Ti (P63/mmc), free-standing 1.03 nm diameter [2-1-10] nanowire, 14 atoms per repeat / RPBE on rescaled r2SCAN geometries (remark: not checked against measurements) / E − E_bulk per atom at 0 K: 0.801 eV per atom / excess energy per unit nominal surface area at 0 K: 1.86 J m-2
AuAl2 (Fm-3m), free-standing 0.5 nm thick (100) film, 3 atomic layers, both faces Al-terminated / PBEsol on rescaled r2SCAN geometries (remark: not checked against measurements) / per-atom excess energy E_exc vs. bulk (0 K, extra atoms vs. Al metal): 0.699 eV per atom / nominal-area surface energy γ (0 K, excess atoms at the chemical potential of bulk Al metal): 1.55 J m-2
Ni (Fm-3m, No. 225), free-standing 1.8 nm thick (111) film, 9-layer slab / r2SCAN on rescaled PBEsol geometries (remark: not checked against measurements) / E − E_bulk per atom at 0 K: 0.153 eV per atom / excess energy per unit nominal surface area at 0 K: 2.10 J m-2
AlSc (Pm-3m, No. 221), free-standing 0.78 nm diameter [110] nanowire, Al6Sc6 per period, 12 atoms in total / PBEsol on rescaled r2SCAN geometries (remark: not checked against measurements) / E − E_bulk per atom at 0 K: 1.026 eV per atom / excess energy per unit nominal surface area at 0 K: 1.71 J m-2
Pt2Si (I4/mmm), free-standing 0.7 nm thick (001) film, 5 atomic layers, both faces Si-terminated / PBEsol on rescaled r2SCAN geometries (remark: not checked against measurements) / formation energy per atom relative to the bulk compound at 0 K (chemical potential of excess atoms taken from silicon in the diamond structure): 0.332 eV per atom / excess energy normalized by nominal surface area (T = 0 K, extra atoms referred to diamond-phase Si): 1.20 J m-2
Al3Pt2 (P-3m1, No. 164), free-standing 0.21 nm thick (01-12) film, 3-layer slab / RPBE on rescaled r2SCAN geometries (remark: not checked against measurements) / E − E_bulk per atom at 0 K: 1.169 eV per atom / excess energy per unit nominal surface area at 0 K: 1.21 J m-2
TaSi2 (P6222), free-standing 1.18 nm diameter [2-1-10] nanowire, 36 atoms per repeat, as Ta12Si24 / RPBE on rescaled r2SCAN geometries (remark: not checked against measurements; partly reconstructed from the ideal cut) / E − E_bulk per atom at 0 K: 0.665 eV per atom / excess energy per unit nominal surface area at 0 K: 2.13 J m-2
Re (P6_3/mmc, No. 194), free-standing 1.25 nm diameter [2-1-10] nanowire, 23-atom repeat unit / PBEsol on rescaled r2SCAN geometries (remark: not checked against measurements) / E − E_bulk per atom at 0 K: 1.047 eV per atom / excess energy per unit nominal surface area at 0 K: 3.59 J m-2
Al3Ir (P63/mmc), free-standing 0.95 nm diameter [2-1-10] nanowire, 20 atoms per repeat, as Al15Ir5 / RPBE on rescaled r2SCAN geometries (remark: not checked against measurements) / E − E_bulk per atom at 0 K: 0.565 eV per atom / excess energy per unit nominal surface area at 0 K: 1.38 J m-2
CTa (Fm-3m, No. 225), free-standing 0.62 nm diameter [100] nanowire, Ta6C6 per period, 12 atoms in total / DFT (r2SCAN) (remark: not checked against measurements) / E − E_bulk per atom at 0 K: 1.102 eV per atom / excess energy per unit nominal surface area at 0 K: 2.45 J m-2
Ta2Si (I4/mcm), free-standing 0.72 nm thick (100) film, 7 atomic layers, both faces Si-terminated / PBEsol on rescaled r2SCAN geometries (remark: not checked against measurements) / formation energy per atom relative to the bulk compound at 0 K (chemical potential of excess atoms taken from silicon in the diamond structure): 0.627 eV per atom / excess energy normalized by nominal surface area (T = 0 K, extra atoms referred to diamond-phase Si): 2.27 J m-2
Ta2N (P-3m1), free-standing 1.02 nm diameter [0001] nanowire, 30 atoms per repeat, as Ta20N10 / PBEsol on rescaled r2SCAN geometries (remark: not checked against measurements) / E − E_bulk per atom at 0 K: 1.045 eV per atom / excess energy per unit nominal surface area at 0 K: 3.22 J m-2